PBE0-D3(BJ)//ωB97X-D3(BJ) run on gas-phase dissociative ionization e⁻ + SeEtF → SeF⁺ + C2H5 + 2 e⁻ (remark: not checked against measurements) finished: thermochemical threshold at 0 K = 12.42 eV
ωB97M-V//r2SCAN+rVV10 run on (010) surface of fluorinated β-Ga2O3, 11.6 F atoms/nm², reaction Ga* + 3 F* + SiH4(g) → Ga vacancy + GaHF2(g) + SiH3F(g) at a top Ga atom (originally bonded to 3 F and 2 O), 1.37 nm² surface cell (remark: r2SCAN+rVV10 missed its lab check on which materials etch; the surface is metastable, as it has a lower form) finished: overall reaction energy per atom removed = 4.02 eV
r2SCAN ΔSCF on r2SCAN+rVV10 geometries run on bare (010) surface of NiSi (space group Pnma, b < a and b < c), C atom (bonded to 3 H and Si; one of 3 alike) of intact adsorbed SiHMe3, surface concentration Γ = 0.89 nm⁻² (remark: its lab check passed, but had no case like this; the thin slab distorts; the surface is metastable, as it has a lower form; the hole is probably overscreened in this small cell) finished: binding energy E_b of the carbon 1s level with respect to the Fermi energy after calibration to one experimental line = 284.48 eV
RPBE run on Cu adatom (single) on Cu(111), top layer Cu_3Au in composition (remark: the same calculation in r2SCAN+rVV10 missed its lab check on metal adatoms; the added element's arrangement is assumed) finished: adatom adsorption energy, E_ads = E(slab+atom) − E(slab) − E(atom) = -2.243 eV
r2SCAN+rVV10 run on 2-atom Pd cluster on Ru(0001), with a full layer of H in fcc hollows, most stable structure found, including reactions with the surface (remark: this method missed its lab check; it reacts with the surface, and a lower structure may well be missing; this method wrongly makes the bulk metal magnetic) finished: ΔE per atom relative to bulk metal = 0.69 eV
HSE06 run on rhombohedral ScIr3Si7 (scandium iridium silicide) (#167), relaxed using the r2SCAN functional (remark: its Fermi surface is small, so slight doping could change this greatly) finished: average carrier speed at the Fermi level = 2.80 ×10⁵ m/s
r2SCAN+rVV10 run on SiO2(101) (α-cristobalite, OSiMe3: 2.4 nm⁻², OH: 2.4 nm⁻²), B atom (in BCl2; bonded to 2 Cl, and to C of the surface) of reacted BCl3 (split into CH3BCl2 (with CH3 from the slab, with no bond to the surface) and Cl (on Si)), surface concentration Γ = 0.61 nm⁻² (remark: one of several forms of this termination; other products may be lower) finished: d_B-Cl = 1.76 Å, B–C(surf) bond length = 1.55 Å, height along the surface normal, measured from the adsorbate-free slab's topmost heavy atom = 0.4 Å
r2SCAN run on N on O's site in amorphous In-Ga-Zn oxide (In:Ga:Zn = 3:2:1), at an O site originally bonded to Ga at 1.85 Å, Ga at 1.97 Å, In at 2.25 Å, In at 2.63 Å, Fermi level at the conduction band minimum, against ½N2 and ½O2 (remark: a learned potential made the glass; not checked against measurements, and a related check on crystals missed; a single hole may be bound too weakly; one site in one model) finished: ΔE_f (charge 0) = 4.55 eV
optB88-vdW//rev-vdW-DF2 run on reaction TiCpCl3* → Ti(cyclo[CCHCHCHCH])Cl3* + H* on Al-terminated Al3Ti(110) (remark: this method puts whole depositions too far uphill) finished: reaction energy at infinite separation of the adsorbed species = -0.38 eV
B2GP-PLYP-D3(BJ)//ωB97X-D3(BJ) run on gaseous SiH2Me2, name: dimethylsilane (remark: not checked against measurements) finished: vertical ionisation energy (VIE) = 11.08 eV, adiabatic ionisation potential (AIP) = 9.93 eV
r2SCAN run on amorphous InGaZnO4 (cooled at 270 K/ps), O atom (bonded to 2 Ga and 2 Zn; 3.41 Å from the defect) at interstitial H (charge +1; as a hydroxyl; nearest metals Ga at 2.5 Å, Zn at 2.5 Å, Ga at 2.7 Å, Ga at 3.4 Å and In at 3.4 Å) (remark: such values missed their lab check; a learned potential made the glass) finished: electric quadrupole coupling constant C_Q of the O-17 nucleus = -1.88 MHz, electric field gradient asymmetry parameter = 0.37
RPBE run on alpha-Co, manganese–vacancy pair, at the lowest point of the migration energy curve (remark: a rival form or path lies close; this method missed its lab check) finished: lowest principal elastic dipole moment (positive sign: defect expands the lattice) = -3.3 eV, intermediate eigenvalue of the elastic dipole tensor (positive for lattice expansion) = -3.0 eV, P_1 (elastic dipole principal values ordered P_1 ≥ P_2 ≥ P_3, positive for dilatation of the crystal) = -1.4 eV
r2SCAN+rVV10 run on adsorbate-free Ir (111) facet, O atom (bonded to C; O-C 1.17 Å; one of 3 alike) of intact adsorbed Mo(CO)6, surface concentration Γ = 0.98 nm⁻² (remark: at best metastable, as a reacted form is lower) finished: height along the surface normal, measured from the adsorbate-free slab's topmost heavy atom = 2.8 Å
harmonic transition-state theory on r2SCAN+rVV10//rev-vdW-DF2 run on reaction of adsorbed Si3H8 with adsorbed Cl to form adsorbed SiH3SiH2SiH2 and adsorbed HCl on the Si-terminated (111) facet of CoSi2 (remark: the same calculation in rev-vdW-DF2 missed its lab check on barriers; an adsorbed state has a lower form, perhaps behind a barrier; a lower path, on which other bonds change too, may exist; a lower minimum lies just before the saddle; DFT didn't follow the whole path) finished: lg(k_f/s⁻¹) at 200 °C, site-normalised, unit coverages = 4.3, lg(k_f/s⁻¹) at 300 °C, site-normalised, unit coverages = 5.7, lg(k_f/s⁻¹) at 400 °C, site-normalised, unit coverages = 6.7
r2SCAN + SOC + Boltzmann transport with a constant mean free path run on CaCuIn2 (Cmcm), r2SCAN structure, axes a < c < b (remark: the same calculation in r2SCAN missed its lab check) finished: normal Hall coefficient at 295 K (low field along a, negative for n-type conduction) = -3.79 ×10⁻¹⁰ m³/C, normal Hall coefficient at 295 K (low field along b, negative for n-type conduction) = 3.32 ×10⁻¹⁰ m³/C, 295 K low-field ordinary Hall coefficient (B along c, electrons negative, holes positive) = 2.51 ×10⁻¹⁰ m³/C, directionally averaged low-field Hall coefficient R_0 at T = 295 K = 0.681 ×10⁻¹⁰ m³/C
LAK on r2SCAN geometries run on amorphous 1:3:2 indium-gallium-zinc oxide, Zn atom (neighbours O at 1.94, 1.97, 2.01 and 2.02 Å; nearest metal Ga at 3.17 Å; 5.7 Å from the defect) at an O vacancy holding one H (charge 0; as H on metal; the missing O was bonded to 1 In, 1 Ga and 2 Zn; nearest metals Ga at 1.6 Å, Zn at 1.9 Å, In at 2.6 Å, Zn at 2.6 Å and Zn at 3.6 Å) (remark: not checked against measurements; a learned potential made the glass; it may ionize in a larger cell; the isotropic part lacks core polarization; this form is never the stable one in HSE06) finished: ⁶⁷Zn isotropic hf coupling = 14.2 MHz, ⁶⁷Zn hyperfine principal value (smallest in magnitude) = 13.3 MHz, ⁶⁷Zn hyperfine coupling A_yy (intermediate-magnitude principal value) = 13.6 MHz, zinc-67 principal hyperfine parameter A of largest magnitude = 15.6 MHz
vdW-DF2 run on HfCp(NMe2)3 adsorbed on bare Ta(110), coverage 0.81 per nm², intact (remark: the same calculation in r2SCAN+rVV10 missed its lab check) finished: adsorbate binding energy E_b (more negative = stronger binding) = -1.23 eV
r2SCAN+rVV10 run on a-Al2O3 with an OH site density of 7.2 sites/nm², reaction HexSH → C6H13S* + H* (by S-H scission; HexSH = hexanethiol), 1.11 nm² supercell (remark: one patch of a glass that a learned potential made; the slab has a lower form) finished: H–O separation at the saddle point for the bond that forms = 1.19 Å, S–Al separation at the saddle point for the bond that forms = 2.39 Å, d_TS(S–H) of the bond cleaved in the reaction = 1.70 Å, lower bound on the saddle-point imaginary frequency = 637 1/cm
HSE06 run on HfZrO4 (Pc), Al on Hf's site next to a vacancy of O, polar orthorhombic phase, Hf and Zr in alternate (001) planes, charge 0, spin 1/2, on the O site with 2 Hf and 2 Zr at a mean 2.19 Å, about C1 symmetry, nucleus: Zr with 6 O at 2.03 to 2.26 Å, 3.52 Å from the atom with the most spin finished: ∫(ρ↑ − ρ↓) dV over the atom's Voronoi cell = 0.241 electrons, l = 0 projected spin population in the atom's PAW sphere = 0.019 electrons, PAW-sphere p spin population of the atom = 0.007 electrons, d-projected spin magnetization within the atom's PAW sphere = 0.093 electrons, f-electron spin density integrated over the atomic PAW sphere = 0.001 electrons
rev-vdW-DF2 run on β-Si3N4(0001) with 6.0 NH2 and 6.0 NH per nm², band of the scissor of NH2 bonded to Mo (one mode per cell) at the reacting site after the step N-MoF5* + NH3 → N-MoF4(NH2)* + HF (earlier: MoF6 binds at N-H and loses F as HF; one surface proton had also moved), 1.5 nm² cell (remark: not checked against measurements; the product may have lower forms) finished: out-of-plane IR intensity per cell = 13 km/mol
harmonic transition-state theory on rev-vdW-DF2 run on the reaction Mo(NH3)F6* → Mo(NH3)F5* + F* on Mo/N-terminated β-Mo2N(001) (remark: this method missed its lab check on barriers; the program warned about an electronic state) finished: log10(k_f/s⁻¹) at 200 °C = 11.5, log10(k_f/s⁻¹) at 300 °C = 11.8, log10(k_f/s⁻¹) at 400 °C = 12.1, log₁₀(k_−1/s⁻¹), reverse step, per site with θ = 1 for each reacting adsorbate, T = 300 °C = 5.8
r2SCAN ΔSCF on r2SCAN+rVV10 geometries run on TiN(100) (clean surface), C atom (bonded to 3 H and C) of intact adsorbed EtOH, surface concentration Γ = 0.86 nm⁻² (remark: not checked against measurements; the hole is probably overscreened in this small cell) finished: core-level C 1s binding-energy shift (relative to C bonded to 3 H and C in gaseous EtOH, after adding the adsorbate-free surface's work function) = -1.54 eV, final-state (screening) part of the C 1s shift (relative to C bonded to 3 H and C in gaseous EtOH, after adding the adsorbate-free surface's work function) = -2.12 eV
r2SCAN run on molybdenite (MoS2) (#194), defect pair of nitrogen at the sulfur position and niobium at the molybdenum position, 2H polytype, at the measured lattice, charge 0, Cs symmetry, local vibrational mode: the 4th highest of 4, mostly of atoms other than the defect's N, in a phonon gap finished: mode KE fraction on one Mo at 1.99 Å from defect N (higher of 2 values) = 0.20, mode KE fraction on one Mo at 1.99 Å from defect N (lower of 2 values) = 0.20, fraction of the mode's kinetic energy on a Nb atom 2.02 Å from the defect's N atom = 0.20, fraction of the mode's kinetic energy localized on the defect's N atom = 0.03
HSE06 on r2SCAN geometries run on amorphous In-Zn mixed oxide with a molar In-to-Zn ratio of 1:3, O atom (bonded to 4 Zn; 3.00 Å from the defect) at interstitial H (charge -1; as H on metal; nearest metals Zn at 1.7 Å, Zn at 1.7 Å, Zn at 2.6 Å, In at 3.0 Å and Zn at 3.1 Å) (remark: such values missed their lab check; a learned potential made the glass; usually not the lowest form at this charge; includes a lasting rearrangement of the glass) finished: electric quadrupole coupling constant C_Q of the O-17 nucleus = 2.47 MHz
rev-vdW-DF2 run on splitting of SiClCH2CHCH2* into CH2CHCH2* and SiCl* on the NiSi2(111) surface with silicon as the outermost layer (remark: this method missed its lab check) finished: forward barrier E_a,fwd, referenced to the adsorbed reactant = 0.70 eV
RPBE//r2SCAN+rVV10 run on Si0.5Ge0.5(100) (2×1) reconstruction with one Cl on each atom of the dimers, etch step (*Si)SiCl3 + Cl2(g) → *SiCl + SiCl4(g) (Cl2 breaking the last Si-Si back bond; once the site has reacted with 2 Cl2), 1.22 nm² surface cell (remark: not checked against measurements; includes the strain of a crowded layer; one random arrangement of the alloy) finished: energy change of reaction, separated reactants to products after desorption = -5.31 eV
harmonic transition-state theory on rev-vdW-DF2 run on surface step cyclo[CH(SiH3)CHCHCHCH]* → cyclo[CH(SiH2)CHCHCHCH]* + H* on the Ni-terminated δ-Ni2Si(100) surface, axes b < a < c (remark: this method missed its lab check on barriers; it probably has a faster way to split) finished: log10(k_f/s⁻¹) at 200 °C = 13.0, log10(k_f/s⁻¹) at 300 °C = 13.1, log10(k_f/s⁻¹) at 400 °C = 13.1, log₁₀(k_−1/s⁻¹), reverse step, per site with θ = 1 for each reacting adsorbate, T = 300 °C = 11.2, log10 of the reactive sticking coefficient at 300 °C = 0.0
PBEsol (partly with r2SCAN force constants) + T-matrix and Boltzmann transport run on ZnO (zinc oxide), oxygen monovacancy (V_O), direction-averaged value for charge-neutral defects (remark: the same calculation in r2SCAN missed its lab check; a lower structure may have been missed; this charge state may not be the stable one) finished: defect concentration at which κ_latt(300 K) is 10% below its defect-free value = 1.9e+19 cm⁻³, defect concentration at which κ_latt(300 K) is 50% below its defect-free value = 3.2e+20 cm⁻³
rev-vdW-DF2 run on TiCl4/Al(111), clean surface, molecular adsorbate, areal density 0.91 nm⁻² finished: length of the shortest adsorbate-to-surface Ti-Al bond = 2.65 Å
r2SCAN+rVV10//PBE0-D3(BJ) run on gas-phase reaction Al(MeCp)I2 → AlHI2 + cyclo[C(CH2)CHCHCHCH] (remark: the same calculation in ωB97M-V missed its lab check on main-group barriers; the saddle lies below the separated products; a bond opens before this saddle, over an unknown barrier) finished: Eyring activation enthalpy at 298 K (single step) = 189.1 kJ mol⁻¹
r2SCAN+rVV10 run on W adatom (single) on W(110), top layer W_3Pt in composition (remark: this method missed its lab check on metal adatoms; the added element's arrangement is assumed) finished: adatom adsorption energy, E_ads = E(slab+atom) − E(slab) − E(atom) = -6.972 eV
r2SCAN run on cubic BAs (#216), phosphorus in an interstitial position, net charge -1 e finished: minimum principal value of the onsite force-constant tensor Φ_ii of the phosphorus atom = 9.6 eV/Å², intermediate principal value of the onsite force-constant tensor Φ_ii of the phosphorus atom = 23.5 eV/Å², on-site force constant of P along the stiffest direction = 30.8 eV/Å²